DFT results

When C6H18HgMnN4Sb2Se5 [No. 2] is calculated with r2SCAN+rVV10 shifted to the HSE06 gap, the refractive index at 9° from [001] at a wavelength of 589 nm is 2.48, the refractive index at 589 nm in a direction 44° from the a axis is 2.58 and the real part of the refractive index at 589 nm with the electric field 45° off the b axis is 3.60.